{"formula": "hexagonal TiCo6Si2Ge4", "sg": "P-6m2", "xc": "LDA (VWN)", "remark": "doubtful: it includes the strain energy of another functional's geometry", "TiCo6Ge6–TiCo6Si6 mixing energy (P6/mmm endmembers as reference) [meV per atom]": -1.503}